r²SCAN ΔSCF on r²SCAN+rVV10 geometries predicts that a C atom (in C12H14Hf; bonded to 3 H and C; one of 2 alike) of the adsorbed product of the step O-H* + O-Hf(MeCp)2(OMe)* → (O)2Hf(MeCp)2* + MeOH (earlier: Hf(MeCp)2Me(OMe) binds at O-H and loses Me as CH4) on amorphous SiO2 with 4.1 OH per nm² (coverage 0.69 per nm²) (remark: not checked against measurements; one small patch, and a learned potential made the glass; the surface is metastable, as it has a lower form; the product may have lower forms) has a core-level C 1s binding-energy shift (relative to C bonded to 3 H and C in gaseous Hf(MeCp)2Me(OMe)) of 0.17 eV. r²SCAN ΔSCF predicts that a Ga atom (neighbours O at 1.82, 1.84 and 1.89 Å; H at 1.58 Å; nearest metal Ga at 2.98 Å; 1.58 Å from the defect) at an O vacancy holding two H (charge +2; as one H on metal and a hydroxyl; the missing O was bonded to 2 In and 1 Ga; nearest metals Ga at 1.8 Å, In at 2.3 Å, In at 2.9 Å, In at 3.7 Å and Ga at 3.7 Å) in amorphous In-Ga oxide (In:Ga = 1:1) (remark: not checked against measurements; a learned potential made the glass; without the cell's charged background, about 0.2 eV higher per unit of positive charge) has a Ga 2p chemical shift in binding energy, referenced to the average of all Ga sites in the defect-free film of 0.14 eV. optB88-vdW//rev-vdW-DF2 predicts that CH2C(O)CHCO* → CHC(O)CHCO* + H* on Rh(100) (remark: the same calculation in rev-vdW-DF2 missed its lab check) has an intrinsic activation energy of the surface step, from the adsorbed reactant of 1.05 eV. r2SCAN predicts that TaAl3 (space group I4/mmm) (D022 structure, uniaxial tension along [100] at a constant hydrostatic pressure of 8 GPa, all other stress components relaxed, stress and strain measured from the hydrostatic state) (remark: past the first instability in r2SCAN) has a σ_true at 13.8% tensile strain of 26.6 GPa, a σ_true at 14.5% tensile strain of 27.0 GPa, a σ_true at 15% tensile strain of 26.7 GPa, a σ_true at 15.3% tensile strain of 26.4 GPa, a σ_true at 15.6% tensile strain of 25.9 GPa and a σ_true at 16.2% tensile strain of -1.95 GPa. r2SCAN predicts that the I_i defect in TaN (space group P-6m2) (most stable site, I takes a site of N and pushes that atom out, I next to 4 N and 6 Ta, host N displaced off the lattice sites) has a smallest ħω of the three localized I modes in a rigid host lattice of 33 meV, an energy quantum of the second-highest of the three localised iodine vibrations with the host held fixed of 35 meV and a highest I vibrational frequency ħω in the rigid-lattice approximation of 38 meV. r²SCAN+rVV10 predicts that a single cobalt adatom on the (111) surface of iridium with quarter-monolayer oxygen coverage (remark: this method missed its lab check on metal adatoms; functionals disagree on its spin; the added element's arrangement is assumed; one such structure, met by chance) has an E_ads (free-atom reference) after it has entered or rearranged the surface of -4.304 eV. PBEsol ΔSCF on r²SCAN+rVV10 geometries gives a surface O atom (bonded to Ga, and to Cl of the adsorbate; 0.3 Å above the adsorbate-free surface's top heavy atom) beside reacted Cl2 (split into Cl (on O) and Cl (on Ga)) on clean β-Ga2O3(010) slab (0.73 nm⁻² coverage) (remark: its lab check passed, but had no case like this; the surface is metastable, as it has a lower form; other products may be lower; less sure, as electrons probably drifted into a level that the hole pulls down) an O 1s BE (vs. E_vac of the adsorbate-free surface, one-point calibration to experiment) of 538.73 eV and a ΔBE(O 1s) vs. the substrate peak of 2.30 eV. LAK with a full core hole on r²SCAN geometries gives an O atom (neighbours In at 2.17 Å (which has 5 O), In at 2.19 Å (5 O), In at 2.26 Å (4 O), In at 2.32 Å (5 O); 2.41 Å from the defect) at an O vacancy (charge 0; the missing O was bonded to 3 In; nearest metals In at 1.6 Å, In at 1.8 Å, In at 2.3 Å, Ga at 3.6 Å and In at 3.8 Å) in amorphous In-Ga oxide (In:Ga = 3:1) (1 eV broadening, energy scale calibrated to ZnO's measured peak) (remark: not checked against measurements; a learned potential made the glass) a cross section at the 1st of 5 maxima in the O K-edge NEXAFS spectrum of 1.17 Mb, an O K-edge XANES peak height (absolute cross section, 2nd of 5 peaks) of 0.73 Mb, an O K-edge absorption cross section at the 3rd of 5 peaks of 0.59 Mb, an O K-edge NEXAFS peak height (absolute cross section, 4th of 5 peaks) of 0.38 Mb and an O K-edge NEXAFS peak height (absolute cross section, 5th of 5 peaks) of 0.38 Mb.